DFT results

[WC] YZr4N4 (space group I4/m, #87), (001) face, thickness t = 9.1 Å (remark: doubtful: it includes the strain energy of another functional's geometry): γ_surf = 1.74 J m⁻²
[DFT (PBEsol)] Mg2LaNi9 (space group R-3m), neutral Ni vacancy (site 1 of 3), 36-atom cell: density of states within about 0.4 eV of the Fermi energy = 1.110 states/eV per atom, spin polarization near the Fermi level = -16.20 %, total spin moment ms of the cell = 4.532 μ_B, maximum local spin moment = 0.245 μ_B